First-principles data

With GGA-PBE, we obtain for Ba2CuCr2P4 [Ibam] a formation energy of -0.69 eV per atom. With r²SCAN, we obtain for LiMnOS [P3m1] (remark: doubtful: it includes the strain energy of another functional's geometry) a formation energy of -1.34 eV per atom. With PBE+D4, we obtain for SrMgO2 [Pnma] (remark: doubtful: it includes the strain energy of another functional's geometry) a formation energy of -2.74 eV per atom. With GGA-PBE, we obtain for half-Heusler YNiBi a formation energy of -0.71 eV per atom.